Simulation summary

At the HSE level, Cl3GeNa in P63 shows a calculated least direct gap of 4.42 eV.

According to r²SCAN+U, CCs3NiO5 in P-1 (remark: the magnetic order is undecided) has a largest atomic moment of 0.83 μB, a magnetisation of 0.05 T and a lead of parallel spins over the best other order of 0.0 meV per magnetic atom.

At the r²SCAN level, B8ReW in P-6m2 shows a formation energy of -0.22 eV/atom.

According to GGA-PBEsol, CdHgLa in P63/mmc has a formation energy of -0.50 eV/atom.

At the r²SCAN+U level, MnZrF6 in Imma shows a largest atomic moment of 4.14 μB, a magnetisation of 0.00 T and a lead of parallel spins over the best other order of -10 meV per magnetic atom.

According to a search for the first decomposition (r²SCAN), in part estimated by learned potentials, LiTlO2 in I41/amd has a mass that the first step gives off as O2 of 3.9 %.

According to an optimally tuned hybrid, KSc(SO4)2 in C2/m has a calculated band gap of 9.11 eV.

At the r²SCAN+U level, Co3Fe8O16Zn in P1 shows a density of 5.26 g/cm³ and an energy above competing phases of 10 meV/atom.

According to r²SCAN+rVV10, BiBr6Cs2Tl in Fm-3m has a calculated band gap of 1.68 eV.

At the GGA-PBE level, Cl5Cr2K in P4/mmm shows a largest atomic moment of 2.91 μB, a magnetisation of 0.00 T and a lead of parallel spins over the best other order of -337.3 meV per magnetic atom.

At the r²SCAN level, yttrium orthophosphate (YPO4) in F-43m shows a magnetic moment of 0.00 μB/atom.

At the r²SCAN level, RhPt2Al2 in I4/mmm shows a magnetic moment of 0.00 μB/atom.